{"compound": "Pb₃Se₄", "space_group": "#166", "method": "r²SCAN+rVV10", "average volume per atom [A^3/atom]": 28}